Computed values

| crystal | space group | system | theory | substitution energy E$_{sub}$ [eV] |
|---|---|---|---|---|
| RuLa$_{3}$ | Pnma, #62 | Au dopant on a Ru site (AuRu), 1-in-8 replacement | PET-OMat-S (machine-learned potential) | -0.92 |